Simulation summary

wurtzite AlN (P63mc), Ni on Al's site, charge 0, spin 3/2, about C3v symmetry, nucleus: Al with 4 N at 1.89 to 1.90 Å, 3.07 Å from the atom with the most spin, mean of 3 alike / DFT-HSE06 (remark: the isotropic part lacks core polarization) / isotropic hyperfine parameter a for ²⁷Al: 0.43 MHz / ²⁷Al dipolar hyperfine coupling b (A∥ = a_iso + 2b): 0.63 MHz